Computed values

Task: estimate the r2SCAN+U+rVV10 result for VO(OH)2 in Imm2, orthorhombic (remark: the magnetic order is undecided).
Answer: highest magnetic moment on any atom 0.73 μB, magnetization 0.00 T and energy advantage of parallel spin alignment over the best alternative arrangement 0.0 meV per magnetic atom

Task: estimate the r2SCAN meta-GGA result for Zn4MnS5 in P3m1.
Answer: atomic volume 19.9 A^3/atom